Simulation summary

We ran r²SCAN on Cl(O)–Zn(Al) in alpha-Al2O3 in R-3c (minimum-energy configuration at every charge state) (remark: not checked against measurements) and found that its lowest principal value of the elastic dipole (positive if it expands the crystal) (charge 0) is 17.9 eV, its middle principal value of the elastic dipole (positive if it expands the crystal) (charge 0) is 25.3 eV and its highest principal value of the elastic dipole (positive if it expands the crystal) (charge 0) is 33.6 eV.
We ran HSE on Al on Hf's site next to Nb on Hf's site in monoclinic HfO2 in P21/c (in its lowest form at each charge) (remark: the pair may not be bound; the supercell may bias an open shell's anisotropy; not checked against measurements) and found that its lowest principal value of the elastic dipole (positive if it expands the crystal) (charge -2, Fermi level at the valence band top) is -14.1 eV, its middle principal value of the elastic dipole (positive if it expands the crystal) (charge -2, Fermi level at the valence band top) is -3.7 eV and its highest principal value of the elastic dipole (positive if it expands the crystal) (charge -2, Fermi level at the valence band top) is 2.4 eV.
When C(Si)–K(i) in alpha-quartz SiO2 (minimum-energy configuration at every charge state) is calculated with r²SCAN (remark: depends on the cell's size; not checked against measurements), the lowest principal value of the elastic dipole (positive if it expands the crystal) (charge +1, Fermi level at the valence band top) is -4.4 eV, the middle principal value of the elastic dipole (positive if it expands the crystal) (charge +1, Fermi level at the valence band top) is -3.6 eV and the highest principal value of the elastic dipole (positive if it expands the crystal) (charge +1, Fermi level at the valence band top) is 6.4 eV.
When Mg(Al)–S(N) in wurtzite AlN in P6_3mc (minimum-energy configuration at every charge state) is calculated with r²SCAN (remark: not checked against measurements), the lowest principal value of the elastic dipole (positive if it expands the crystal) (charge 0) is 17.7 eV, the middle principal value of the elastic dipole (positive if it expands the crystal) (charge 0) is 23.2 eV and the highest principal value of the elastic dipole (positive if it expands the crystal) (charge 0) is 23.2 eV.
We ran r²SCAN on Ca(Ga)–Ca(Ga) in hexagonal GaN (minimum-energy configuration at every charge state) (remark: not checked against measurements) and found that its lowest principal value of the elastic dipole (positive if it expands the crystal) (charge -1, Fermi level at the valence band top) is 21.4 eV, its middle principal value of the elastic dipole (positive if it expands the crystal) (charge -1, Fermi level at the valence band top) is 29.5 eV and its highest principal value of the elastic dipole (positive if it expands the crystal) (charge -1, Fermi level at the valence band top) is 29.7 eV.
We ran r²SCAN on Ca(Zr)–H(i) in monoclinic ZrO2 (minimum-energy configuration at every charge state) (remark: not checked against measurements) and found that its lowest principal value of the elastic dipole (positive if it expands the crystal) (charge -1, Fermi level at the valence band top) is 5.5 eV, its middle principal value of the elastic dipole (positive if it expands the crystal) (charge -1, Fermi level at the valence band top) is 7.1 eV and its highest principal value of the elastic dipole (positive if it expands the crystal) (charge -1, Fermi level at the valence band top) is 15.6 eV.
When P on Ge's site next to a vacancy of Ge in diamond-cubic Ge in Fd-3m (in its lowest form at each charge) is calculated with DD-r2SCAN, the lowest principal value of the elastic dipole (positive if it expands the crystal) (charge 0) is -19.6 eV, the middle principal value of the elastic dipole (positive if it expands the crystal) (charge 0) is -8.8 eV and the highest principal value of the elastic dipole (positive if it expands the crystal) (charge 0) is 1.3 eV.
We ran r²SCAN on Al(Si)–P(Si) in 4H-SiC (minimum-energy configuration at every charge state) (remark: not checked against measurements) and found that its lowest principal value of the elastic dipole (positive if it expands the crystal) (charge 0) is 0.5 eV, its middle principal value of the elastic dipole (positive if it expands the crystal) (charge 0) is 1.1 eV and its highest principal value of the elastic dipole (positive if it expands the crystal) (charge 0) is 2.3 eV.
When Ca(Ga)–Cl(O) in beta-Ga2O3 (minimum-energy configuration at every charge state) is calculated with HSEsol (remark: the supercell may bias an open shell's anisotropy; not checked against measurements), the lowest principal value of the elastic dipole (positive if it expands the crystal) (charge +2, Fermi level at the valence band top) is 17.7 eV, the middle principal value of the elastic dipole (positive if it expands the crystal) (charge +2, Fermi level at the valence band top) is 23.7 eV and the highest principal value of the elastic dipole (positive if it expands the crystal) (charge +2, Fermi level at the valence band top) is 26.7 eV.
When Al(Hf)–Ta(Hf) in ordered Hf0.5Zr0.5O2 in Pc (ordered phase of the alloy, minimum-energy defect configuration at each q) is calculated with r²SCAN (remark: the supercell may bias an open shell's anisotropy; not checked against measurements), the lowest principal value of the elastic dipole (positive if it expands the crystal) (charge +1, Fermi level at the valence band top) is -12.0 eV, the middle principal value of the elastic dipole (positive if it expands the crystal) (charge +1, Fermi level at the valence band top) is -9.7 eV and the highest principal value of the elastic dipole (positive if it expands the crystal) (charge +1, Fermi level at the valence band top) is -2.8 eV.
When Ga(As)–Li(i) in zinc-blende GaAs (minimum-energy configuration at every charge state) is calculated with HSE, the lowest principal value of the elastic dipole (positive if it expands the crystal) (charge 0) is 1.3 eV, the middle principal value of the elastic dipole (positive if it expands the crystal) (charge 0) is 6.5 eV and the highest principal value of the elastic dipole (positive if it expands the crystal) (charge 0) is 8.0 eV.
We ran HSE on C(P)–Se(P) in ZB InP (minimum-energy configuration at every charge state) and found that its lowest principal value of the elastic dipole (positive if it expands the crystal) (charge 0) is -6.8 eV, its middle principal value of the elastic dipole (positive if it expands the crystal) (charge 0) is -6.7 eV and its highest principal value of the elastic dipole (positive if it expands the crystal) (charge 0) is -5.8 eV.
We ran r²SCAN on Pt on Si's site next to Zn on Si's site in diamond cubic Si in Fd-3m (in its lowest form at each charge) and found that its lowest principal value of the elastic dipole (positive if it expands the crystal) (charge 0) is -4.0 eV, its middle principal value of the elastic dipole (positive if it expands the crystal) (charge 0) is 0.5 eV and its highest principal value of the elastic dipole (positive if it expands the crystal) (charge 0) is 0.5 eV.
When Ga(Sn)–Ta(Sn) in rutile SnO2 (minimum-energy configuration at every charge state) is calculated with HSE (remark: not checked against measurements), the lowest principal value of the elastic dipole (positive if it expands the crystal) (charge 0) is -11.9 eV, the middle principal value of the elastic dipole (positive if it expands the crystal) (charge 0) is -10.2 eV and the highest principal value of the elastic dipole (positive if it expands the crystal) (charge 0) is -5.2 eV.
We ran DD-r2SCAN on Na(Zn)–H(i) in sphalerite (ZnS) (minimum-energy configuration at every charge state) (remark: the pair may not be bound; not checked against measurements) and found that its lowest principal value of the elastic dipole (positive if it expands the crystal) (charge -2, Fermi level at the valence band top) is 7.3 eV, its middle principal value of the elastic dipole (positive if it expands the crystal) (charge -2, Fermi level at the valence band top) is 7.4 eV and its highest principal value of the elastic dipole (positive if it expands the crystal) (charge -2, Fermi level at the valence band top) is 9.4 eV.
We ran r²SCAN on Be on C's site next to Ge on C's site in C in Fd-3m (in its lowest form at each charge) and found that its lowest principal value of the elastic dipole (positive if it expands the crystal) (charge 0) is 8.0 eV, its middle principal value of the elastic dipole (positive if it expands the crystal) (charge 0) is 43.7 eV and its highest principal value of the elastic dipole (positive if it expands the crystal) (charge 0) is 43.7 eV.